DFT results

Ba2CuPO (P21/m) by r²SCAN with spin–orbit coupling => valence spin splitting 0.00 meV, valence spin splitting coefficient α 0.00 eV Å, conduction spin splitting 0.00 meV, conduction spin splitting coefficient α 0.00 eV Å